Simulation summary

crystal  space group  case  method  result  measured
LaPd5CuSn  P4/mmm, no. 123  -  r2SCAN  bulk modulus K 131 GPa  -
Be2Ga5P5Se2  Imm2, no. 44  -  a calculation of effective masses (r²SCAN on HSE06's structure, without spin-orbit coupling)  energy separation between the VBM and the opposite-spin valence band edge 0.00 eV  -
Ca3MgSb3  R3c, no. 161  -  r2SCAN  formation energy from the elements -0.96 eV atom⁻¹  -
cuprous iodide  Pnma, no. 62  -  vdW-DF3-opt2  formation energy from the elements -0.12 eV atom⁻¹  CuI (cubic, F-43m): formation enthalpy -68 kJ/mol (298 K)
ordered Hg0.75Zn0.25Te  P-43m, no. 215  -  r²SCAN+rVV10  weighted surface energy of the Wulff shape 0.28 J m-2; relative area of the most exposed facet family in the Wulff construction 53 %; flatness of the minimum-surface-energy crystal shape 1; elongation of the Wulff shape 1; Wadell sphericity of the Wulff polyhedron 0.92; energy of formation of a 5 nm nanocrystal -0.173 eV atom⁻¹  -
MnRhPdGa  I-4m2  (213) surface  r2SCAN  surface energy σ 1.76 J m-2  -
NiMn3O8·4H2O  P-1, no. 2  -  r²SCAN+rVV10  magnetic moment per atom 0.00 μB/atom  -
Ni9Si2As  P4/mmm  -  r2SCAN  shear modulus of elasticity 104 GPa; tensile modulus 272 GPa  -
CdP2O6N2H6  P-3, no. 147  scheme: MBD-FI, parts: layers  HSE06 without dispersion (on r²SCAN+D4's structures)  HSE06 interlayer binding energy without van der Waals correction 88.5 meV Å⁻²  -
NbRe2N2  P63/mmc, no. 194  rich: N  r2SCAN  surface energy of the most stable facet and termination in the N-rich limit 1.20 J m-2; work function of the most stable termination of the lowest-energy surface in the N-rich limit 6.38 eV  -
α-Bi2O2(SeO3)  -  Pb substituting for Bi  r²SCAN+rVV10, against HSE06's band edges  ionisation energy of the defect's deepest level with respect to the closer band edge 1.14 eV; position of the defect's donor level below E_CBM 2.92 eV; dopant acceptor level above the VBM 1.14 eV  -
CuGaHfS3  Cmcm, no. 63  -  r²SCAN+rVV10  calculated density 5.87 g/cc; formation energy ΔEcp relative to the most competing phases 145 meV atom⁻¹; crystal binding energy relative to isolated atoms 4.87 eV atom⁻¹  -